Simulation summary

Task: estimate the HSE06 hybrid DFT result for Sr on Hf's site next to Ti on Hf's site in monoclinic HfO2 [P21/c] (remark: the host may rearrange around Sr_Hf–Ti_Hf(+1); a lower state of Sr_Hf–Ti_Hf(+1) may be missing; the host may rearrange around Sr_Hf(+1)).
Answer: binding energy (positive if they attract) (Sr_Hf(+1) + Ti_Hf(0) → Sr_Hf–Ti_Hf(+1)) 0.74 eV